nickel monoboride (Cmcm) was studied in r2SCAN, where its magnetic moment equals 0.00 μB per atom.
Within r2SCAN, brannerite-type MgV2O6 (C2/m) is found to have a magnetic moment of 0.00 μB per atom.